Calculated properties

At the transition-state theory on PBEsol level, an isolated Na adatom on the bare GaN(10-10) surface (remark: the same calculation in r2SCAN+rVV10 missed its lab check on barriers; the prefactor is assumed, and may be tenfold off) shows an adatom hop rate per path along the easy diffusion direction at 25 °C of 1.3e+11 s⁻¹ and an adatom hop rate per path along the easy diffusion direction at 100 °C of 3.6e+11 s⁻¹.
At the binary-encounter-Bethe (BEB) theory on Hartree-Fock orbitals with an ωB97M-V threshold level, gaseous Hf(SiH3)(NMe2)3 (name: tris(dimethylamido)(silyl)hafnium) (remark: not checked against measurements) shows an electron-impact total ionization cross section (TICS) at 70 eV of 31.5 Å², an electron-impact total ionization cross section (TICS) at 100 eV of 30.5 Å², an electron-impact total ionization cross section (TICS) at 200 eV of 24.1 Å², an electron-impact total ionization cross section (TICS) at 500 eV of 14.0 Å² and an electron-impact total ionization cross section (TICS) at 1000 eV of 8.49 Å².
According to GGA-PBEsol, monoclinic (P21/c) HfO2 with Y on 6.25% of the cation sites and H on 3.12% of the anion sites (stress-free, one quasi-random Hf30Y2O62H2 cell) (remark: not checked against measurements) has a minimum pseudocubic lattice parameter of 5.118 Å, an intermediate pseudocubic lattice constant of 5.177 Å and a longest pseudocubic axis of 5.291 Å.
At the r2SCAN with a full core hole level, an O atom (of a hydroxyl; neighbours Zn at 1.97 Å (which has 4 O), Zn at 2.06 Å (4 O), Ga at 2.10 Å (5 O); H at 0.984 Å; 0.98 Å from the defect) at interstitial H (charge +1; as a hydroxyl; nearest metals Zn at 2.3 Å, Zn at 2.5 Å, Ga at 2.7 Å, Ga at 3.0 Å and In at 3.0 Å) in amorphous InGaZnO4 cooled from the melt at 270 K/ps (1 eV broadening, energies calibrated against the measured ZnO peak) (remark: not checked against measurements; a learned potential made the glass) shows an O K-edge XANES peak height (absolute cross section, peak 1 of 2) of 1.32 Mb and an O K-edge XAS peak cross-section (peak 2 of 2) of 1.05 Mb.
According to r2SCAN+rVV10, zinc blende ZnO with Na on 16.7% of the cation sites and Y on 16.7% of the cation sites (stress-free, one quasi-random Zn32Na8Y8O48 cell) (remark: the same calculation in HSE06 missed its lab check) has a calculated band gap E_g (counting any defect levels) of 1.75 eV.
At the ωB97M-V//ωB97X-D3(BJ) level, the gas-phase dissociation Hf(OMe)4(NMe3)⁺ (in loosely held pieces) → Hf(OMe)3(NMe3) + OCH3⁺ (rearranged) (remark: not checked against measurements) shows a fragmentation energy at 0 K of 4.61 eV.
According to transition-state theory on RPBE with PBEsol's prefactor, an isolated Hf adatom at the B-type step (triangular microfacet) on Pt(111) (remark: the same calculation in r2SCAN+rVV10 missed its lab check on barriers; a lower route may have been missed; the adatom is metastable, as it's lower once it enters or rearranges the surface) has an intralayer hop rate per path on the terrace, 25 °C of 3.2e+09 s⁻¹, an intralayer hop rate per path on the terrace, 100 °C of 1.2e+10 s⁻¹ and an intralayer hop rate per path on the terrace, 250 °C of 5.3e+10 s⁻¹.
At the HSE06-D3(BJ)//r2SCAN+rVV10 with a ωB97M-V cluster correction level, the etch step (*Si)GeCl3 → *SiCl + GeCl2(g) (GeCl2 leaving; once the site has reacted with 2 Cl2) on Cl-covered Si0.5Ge0.5(100) surface (2×1, 1 Cl on each dimer atom) (at the Ge that starts bonded to Cl at 2.18, Cl at 2.18, Cl at 2.20, Cl at 2.77 and Si at 2.53 Å, whose 2.18 Å bond breaks, whose 2.53 Å bond breaks, 1.22 nm² cell) (remark: r2SCAN+rVV10 missed its lab check on desorption; includes the strain of a crowded layer; may include the relief of strain in an etched pit; one random arrangement of the alloy; other bonds change too) shows an energy change on reaction to the separated products of -0.54 eV and an E_des of the gaseous product of 0.15 eV.
At the HISS level, a Mo vacancy (V_Mo) close to the interface between amorphous SiO2 and the underlying monolayer MoS2 (monolayer MoS2 side of interface 1, 3.1 Å in, site with 6 S neighbours) (remark: one site in one model; a broken-symmetry spin state; the same calculation in HSE06 missed its lab check) shows a (+1/0) charge transition level above the VBM of monolayer MoS2 of 0.05 eV.
At the LDA level, the noncentrosymmetric orthorhombic Pca2₁ polymorph of ZrO2 ((011) film at -2% in-plane biaxial strain, single-domain switching, cross-plane oxygen motion through Pbcm) (remark: not checked against measurements) shows a polarisation switching barrier of 126.4 meV per formula unit and a P_sp (half the switching charge along c) of 65.1 μC/cm².
At the GGA-PBEsol level, Li-Al co-doped wurtzite ZnO with 25% Li and 25% Al on the cation sites (zero stress, single Zn24Li12Al12O48 SQS, homogeneous polarization switching via the nonpolar h-BN-like phase) (remark: the same calculation in r2SCAN+rVV10 missed its lab check; real films switch at far lower fields) shows a theoretical intrinsic coercivity from the steepest slope of the polarization-reversal path, forward of 15.0 MV/cm and a backward-switching intrinsic E_c, from the steepest gradient of the energy–polarization path of 15.6 MV/cm.
According to HSE06 on r2SCAN geometries, an In atom (bonded to 5 O; 3.07 Å from the defect) at interstitial H (charge -1; as a hydroxyl; nearest metals In at 2.4 Å, Zn at 2.4 Å, In at 2.5 Å, Ga at 2.6 Å and In at 3.1 Å) in amorphous indium gallium zinc oxide with an atomic ratio of In:Ga:Zn = 3:2:1 (remark: such values missed their lab check, which had only other elements; a learned potential made the glass; metals trap two of the electrons, and in HSE06 such forms are almost never as stable as charge +1) has a nuclear quadrupole interaction constant C_Q(¹¹⁵In) of -123 MHz.
At the r2SCAN ΔSCF on HSE06 geometries level, an O atom (bonded to 3 Hf at 2.03 to 2.16 Å; 2.5 Å from the defect's centre; 3.4 Å into the amorphous HfO2 from the SiO2/HfO2 interface nearest the channel's upper face) at an O vacancy (charge 0; 2.7 Å into the amorphous HfO2 from the SiO2/HfO2 interface nearest the channel's upper face) in a stack of HfO2/SiO2 bilayer on (001) silicon (remark: atoms' shifts narrowly missed their lab check; one small model of the interface; includes this model's interface dipole) shows an O 1s core-level shift (CLS) referenced to the mean binding energy within the a-SiO2 on the channel's upper side in the absence of the defect of -1.65 eV.
At the rev-vdW-DF2 level, the band of the symmetric Hf-O stretch of OH bonded to two Hf (2 modes per cell) at the reacting site before the step O-H* + O-Hf(OH)3* → (O)2Hf(OH)2* + H2O (earlier: HfCl4 binds at O-H and loses Cl as HCl, then H2O replaces the grafted group's Cl with OH, releasing HCl (three times)) on (-111) facet of monoclinic HfO2 hydroxylated to 2.3 terminal and 2.3 bridging OH sites per nm² (computational cell 1.3 nm² in area) (remark: not checked against measurements; less sure, as it couples to atoms that were held) shows an absolute IR intensity A per cell (E-field perpendicular to the surface) of 4.0 km/mol.
According to PBEsol ΔSCF on r2SCAN+rVV10 geometries, an S atom (in ClHSSb; bonded to H and Sb; accepting an H bond from O) of the adsorbed product of the step O-SbCl2* + H2S → O-SbCl(SH)* + HCl (earlier: SbCl3 binds at O-H and loses Cl as HCl) on α-cristobalite SiO2(101) with 4.9 single silanols per nm² (coverage 0.61 per nm²) (remark: not checked against measurements; the product may have lower forms; less sure, as electrons probably drifted into a level that the hole pulls down) has a ΔE_B(S 2p3/2) relative to S bound to 2 H in H2S(g) of -1.56 eV.
At the RPBE level, diffusion of the pair of substitutional Co and a vacancy on Si sites along the (131) twin boundary in C54 TiSi2 (with a the shortest axis and c the longest) (remark: not checked against measurements) shows an E_m along [10-1] of 1.63 eV, a migration activation energy in-plane, at right angles to [10-1] of 1.63 eV, a lowest activation energy for migration along the boundary minus that in the bulk of 0.88 eV and a migration barrier in the easiest direction minus the bulk's, plus the segregation energy of -1.12 eV.